Formula; Space group; System; Method; Remark; Result
the aqueous oxidation of the Ge-Sn bond of GeH2(OH)-SnH3 (a cluster model of GeSn) by peracetic acid; -; 3 further explicit waters, etchant at 1 mol/L, one-step oxidation; ωB97M-V/C-PCM//B3LYP-D4; this method missed its lab check; "free energy of the pre-reaction complex with respect to the isolated reactants at 25 °C 24.2 kJ/mol; Gibbs free energy of the product complex relative to the separated reactants at 25 °C -361.1 kJ/mol"
gas-phase dissociative electron attachment e⁻ + SiMe(OEt)2 → Si(OEt)2⁻ + CH3; -; -; CCSD(T)//ωB97X-D3(BJ); not checked against measurements; thermochemical reaction threshold ΔE(0 K) 1.89 eV
α-quartz SiO₂(0001) after exchange of 0.7 O/nm² for Cl at a Cl:O ratio of 2:1, starting from the bare siloxane termination; -; reaction O(surface) + Cl2(g) → 2 Cl(surface) + 1/2 O2(g), lateral cell area of 1.44 nm²; r²SCAN+rVV10; not checked against measurements; average ΔE of reaction over the coverage range from zero to the present coverage 0.85 eV
CH₃C(CH₃)NCCH(ads) on CoSi(100) with Co/Si termination; -; -; r²SCAN+rVV10//rev-vdW-DF2; "the same calculation in rev-vdW-DF2 missed its lab check on binding energies; the slab's lower magnetic state isn't used"; "Gibbs adsorption energy within the harmonic approximation at 200 °C and 10 Pa -1.29 eV; Gibbs adsorption energy within the harmonic approximation at 300 °C and 10 Pa -0.98 eV; Gibbs adsorption energy within the harmonic approximation at 400 °C and 10 Pa -0.66 eV"
SiCl₃CH₃ on Ni(111); -; -; detailed balance with unit sticking on rev-vdW-DF2; this method missed its lab check on binding energies; "log10(k_des/s⁻¹) at 200 °C 11.4; log10(k_des/s⁻¹) at 300 °C 12.1; log10(k_des/s⁻¹) at 400 °C 12.6"
ferroelectric Pca21-phase HfO₂ with uncompensated V_O (1.56% of O sites); -; sharing the in-plane lattice of the polar phase's (001) film at -2% biaxial strain, in the orientation where its own energy is lowest, Hf₃₂O₆₃ computational cell; HSE06 on r²SCAN+rVV10 geometries; not checked against measurements; total energy relative to the ferroelectric orthorhombic (Pca2_1) film -33.4 meV per formula unit
gas-phase dissociative electron attachment e⁻ + TiCl3(NEt2) → TiCl2(NEt2) + Cl⁻; -; -; ωB97M-V//ωB97X-D3(BJ); not checked against measurements; thermochemical reaction threshold ΔE(0 K) 0.41 eV
Si2N2O; Cmc21; C on N's site next to a vacancy of O, charge 0, spin 1/2, about C1 symmetry, nucleus: Si with 1 O at 1.63 Å, 2 N at 1.72 Å and 1 C at 1.82 Å, 1.82 Å from the atom with the most spin; PBEsol on HSE06 geometries; -; Voronoi spin population of the atom 0.015 electrons
TiCpN adsorbed on N/Ti-terminated TiN(100); -; -; r²SCAN+rVV10//rev-vdW-DF2; the same calculation in rev-vdW-DF2 missed its lab check; ΔE_form (ref. Ti(s), CH₄(g), NH₃(g), H₂(g)) 4.72 eV
an O vacancy in amorphous In-Ga oxide (In:Ga = 2:1); -; 180-atom sample no. 8; HSE06 (relaxed in HSE06); "a learned potential made the glass; not checked against measurements; the highest saddle's energy is only estimated"; minimax barrier for long-range diffusion starting at the lowest-energy site, charge state +2 1.30 eV
α-tin(II) oxide; -; Cl_O defect; r²SCAN+rVV10 with HSE06 band edges + a hydrogenic model with r²SCAN's band mass; "an unsure finite-size correction; this method missed its lab check"; "trap level Et − Ev (+/0) 0.26 eV; trap depth Ec − Et (+/0) 0.01 eV"
amorphous indium gallium zinc oxide with an atomic ratio of In:Ga:Zn = 4:2:3; -; "O atom (bonded to 1 In and 2 Ga; 2.87 Å from the defect) at an O vacancy (charge 0; the missing O was bonded to 1 In, 1 Ga and 2 Zn; nearest metals Ga at 1.7 Å, Zn at 1.9 Å, Zn at 2.0 Å, In at 2.9 Å and Ga at 3.2 Å)"; r2SCAN meta-GGA; "not checked against measurements; a learned potential made the glass; with the core hole its sign may differ"; "O 1s binding energy shift without final-state effects, relative to the O average in the defect-free film 0.28 eV; initial-state ΔBE(O 1s) vs. the same atom without the defect -0.14 eV"